subsurface interstitial F under the Si-terminated CoSi2(111) surface, the most weakly bound atom of an adsorbed layer of 10.1 F atoms/nm² (5 per cell), with the others left on the surface, most stable site up to 2.58 Å deep by r2SCAN+rVV10 on rescaled rev-vdW-DF2 geometries (remark: the same calculation in rev-vdW-DF2 missed its lab check on pure metals; the thin clean slab is slightly more stable with its upper planes slid; a whole plane shifted sideways, so it may depend on the slab's size; metastable, as a structure with a displaced host atom lies lower) => E_rel with respect to F_ads 3.67 eV
subsurface interstitial F under the Cu(111) surface, the most weakly bound atom of an adsorbed layer of 9.9 F atoms/nm² (5 per cell), with the others left on the surface, most stable site 2.15 to 4.3 Å deep by BEEF-vdW on rescaled rev-vdW-DF2 geometries (remark: the same calculation in rev-vdW-DF2 missed its lab check on pure metals; a host atom moved far off its site; metastable, as a structure with a displaced host atom lies lower) => E_rel with respect to F_ads 1.88 eV
interstitial fluorine in the subsurface region of stepped Mo(321), the most weakly bound atom of an adsorbed layer of 5.4 F atoms/nm² (3 per cell), with the others left on the surface, most stable site 2.15 to 4.3 Å deep by RPBE on rescaled rev-vdW-DF2 geometries (remark: the same calculation in rev-vdW-DF2 missed its lab check on pure metals) => E_rel with respect to F_ads 6.03 eV
F at a subsurface interstitial site of the Al/Ni-terminated NiAl(110) surface, 1.4 F atoms/nm², most stable site 2.15 to 4.3 Å deep by BEEF-vdW on rescaled rev-vdW-DF2 geometries (remark: the same calculation in rev-vdW-DF2 missed its lab check on pure metals; reference state: has an imaginary mode, so a lower structure may lie near) => E_rel with respect to F_ads 3.64 eV
interstitial F atom beneath the tetragonal MoSi2(112) surface with Si termination, the most weakly bound atom of an adsorbed layer of 4.8 F atoms/nm² (4 per cell), with the others left on the surface, most stable site 2.15 to 4.3 Å deep by r2SCAN+rVV10 on rescaled rev-vdW-DF2 geometries (remark: the same calculation in rev-vdW-DF2 missed its lab check on pure metals; metastable, as a structure with a displaced host atom lies lower) => E_rel with respect to F_ads 5.79 eV
atomic fluorine incorporated interstitially just below the Si-terminated (111) facet of C54 TiSi2, axes a < b < c, the most weakly bound atom of an adsorbed layer of 10.3 F atoms/nm² (7 per cell), with the others left on the surface, most stable site 2.15 to 4.3 Å deep by r2SCAN+rVV10 on rescaled rev-vdW-DF2 geometries (remark: the same calculation in rev-vdW-DF2 missed its lab check on pure metals; the clean surface is partly reconstructed; the layer reconstructs the surface, and other reconstructions may be lower; metastable, as a structure with a displaced host atom lies lower) => E_rel with respect to F_ads 4.29 eV
interstitial F in the W(110) subsurface, the most weakly bound atom of an adsorbed layer of 5.3 F atoms/nm² (3 per cell), with the others left on the surface, most stable site up to 2.15 Å deep by BEEF-vdW on rescaled rev-vdW-DF2 geometries (remark: the same calculation in rev-vdW-DF2 missed its lab check on pure metals) => E_rel with respect to F_ads 5.24 eV
subsurface interstitial F under the Ni/Si-terminated NiSi(111) surface, axes b < a < c, the most weakly bound atom of an adsorbed layer of 5.2 F atoms/nm² (4 per cell), with the others left on the surface, most stable site up to 2.15 Å deep by BEEF-vdW on rescaled rev-vdW-DF2 geometries (remark: the same calculation in rev-vdW-DF2 missed its lab check on pure metals; metastable, as a structure with another adatom moved lies lower) => E_rel with respect to F_ads 3.95 eV
interstitial F in the Al(111) subsurface, 2.0 F atoms/nm², most stable site 2.15 to 4.3 Å deep by RPBE on rescaled rev-vdW-DF2 geometries (remark: the same calculation in rev-vdW-DF2 missed its lab check on pure metals; reference state: has an imaginary mode, so a lower structure may lie near) => E_rel with respect to F_ads 1.94 eV
subsurface fluorine occupying an interstitial position in Al-terminated theta-CuAl2(001), the most weakly bound atom of an adsorbed layer of 9.6 F atoms/nm² (7 per cell), with the others left on the surface, most stable site up to 2.15 Å deep by r2SCAN+rVV10 on rescaled rev-vdW-DF2 geometries (remark: the same calculation in rev-vdW-DF2 missed its lab check on pure metals; the layer reconstructs the surface, and other reconstructions may be lower; a whole plane shifted sideways, so it may depend on the slab's size; metastable, as a structure with a displaced host atom lies lower) => E_rel with respect to F_ads 1.20 eV